With r²SCAN, we obtain for zirconium diarsenide in P4/nmm a bulk modulus of 118 GPa.
Calculations on CaPdSi in P2_13 with r²SCAN yield a volume of 21.4 Å³ per atom.
Calculations on In4Sn3Bi2 in C2/m with r2SCAN+rVV10 yield a states at Fermi level with spin-orbit coupling of 0.47 per eV per atom.
With r2SCAN+rVV10, we obtain for Cs2Y2Te3Se in P3m1 a computed least direct gap with spin-orbit coupling of 1.95 eV.
Calculations on CuScS2 in C2/m with r²SCAN yield an electrons per atom (filled shells, Cu 3d) of 9.7, a band centre from the valence band top (filled shells, Cu 3d) of -2.06 eV, an electrons per atom (filled shells, Sc 3d) of 1.7, an electrons per atom (filled shells, S 3p) of 4.9 and a band centre from the valence band top (filled shells, S 3p) of -3.61 eV.
Calculations on ordered Zr0.5Ti1.5Mn in P4/mmm with r²SCAN yield a Curie temperature of 452 K, a mean field temperature of 604 K, a Curie Weiss temperature of 604 K and a magnon bandwidth of 373 meV.
With r²SCAN, we obtain for Sc2Mo4Zn3C3 in C2/c a field gradient Vzz (Sc) of 3.74 ×10²¹ V/m², a field gradient's asymmetry (Sc) of 0.34, a quadrupole coupling size (Sc) of 19.9 MHz and a highest NQR line (Sc) of 4.21 MHz.
With r²SCAN, we obtain for FeCoAlSi in Pmmm a field gradient Vzz (Al) of -1.13 ×10²¹ V/m², a field gradient's asymmetry (Al) of 0.43, a quadrupole coupling size (Al) of 3.99 MHz, a highest NQR line (Al) of 1.16 MHz, a field gradient Vzz (Si) of -1.45 ×10²¹ V/m² and a field gradient's asymmetry (Si) of 0.57.
With r²SCAN, we obtain for sodium aurate in Cmcm a shear modulus of 17.7 GPa, a Young's modulus of 47.5 GPa, a Poisson ratio of 0.34, a density of 7.13 g/cm³, a hydrostatic bulk modulus of 34.4 GPa and a universal anisotropy index of 16.
With r2SCAN with spin–orbit coupling, we obtain for Ag2Al2TeSe3 in C2 a valence spin splitting of 33 meV, a valence spin splitting coefficient α of 0.39 eV Å, a conduction spin splitting of 0.00 meV and a conduction spin splitting coefficient α of 0.08 eV Å.
With r²SCAN, we obtain for TiCr2B4 in Immm a volume of 8.5 Å³ per atom.
With r2SCAN+U, we obtain for RbNa2PuF6 in R3 a mean Bader basin volume (Rb) of 25.5 Å³, a mean Bader basin volume (Na) of 8.1 Å³, a mean Bader basin volume (Pu) of 20.7 Å³ and a mean Bader basin volume (F) of 17.3 Å³.
Calculations on CaZn3O4 in Cm with r2SCAN with spin–orbit coupling yield a valence spin splitting of 0.00 meV, a valence spin splitting coefficient α of 0.06 eV Å and a conduction spin splitting of 0.00 meV.
Calculations on Bi2(SeO3)3 in P21/c with r²SCAN yield a mean Bader charge (Bi) of 2.09 e, a mean Bader charge (Se) of 2.06 e and a mean Bader charge (O) of -1.15 e.
Calculations on CsNaBa2Cl6 in R3 with r2SCAN+rVV10 yield a volume of 35.8 Å³ per atom.
Calculations on parakeldyshite (Na2ZrSi2O7) with HSE yield a computed least direct gap of 6.51 eV and a computed band gap with spin-orbit coupling of 6.51 eV.